| formula | space group | case | method | remark | result |
|---|---|---|---|---|---|
| 4H-silicon carbide | - | gallium atom occupying a silicon lattice site adjacent to a vanadium atom occupying a silicon lattice site, 4H polytype, charge -1, spin 1/2, on the hexagonal site of Si and the quasi-cubic site of Si, about Cs symmetry, nucleus: C with 3 Si at 1.87 Å and 1 V at 1.97 Å, 1.97 Å from the atom with the most spin, mean of 2 alike | PBEsol on HSE06 geometries | - | isotropic HFCC for ¹³C -13.8 MHz; dipolar ¹³C hyperfine coupling constant T (A∥ = a_iso + 2T) 0.81 MHz; site spin magnetisation (Voronoi-cell integration) 0.000 electrons |
| C (carbon) | Fd-3m, cubic | substitutional cadmium atom (CdC), charge +1, spin 3/2, about Td symmetry, nucleus: C with 4 C at 1.52 to 1.55 Å, 2.27 Å from the atom with the most spin, mean of 12 alike | r²SCAN on HSE06 geometries | in a test radical the isotropic part was over 25% off the all-electron value | isotropic HFCC for ¹³C 11.2 MHz; dipolar ¹³C hyperfine coupling constant T (A∥ = a_iso + 2T) 1.85 MHz |